According to RPBE, an Ru adatom on Ru(10$\bar{1}$0) (remark: the same calculation in r2SCAN+rVV10 missed its lab check on barriers; the program warned about an electronic state; functionals disagree on its spin; the slab's magnetism may be an artefact) has an adatom–substrate atom exchange barrier of 1.676 eV.
At the r2SCAN+rVV10 level, a molybdenum adatom on aluminum (100) (remark: this method missed its lab check on barriers; the adatom is metastable, as it's lower once it enters or rearranges the surface; functionals disagree on its spin) shows an adatom–substrate atom exchange barrier of 0.172 eV.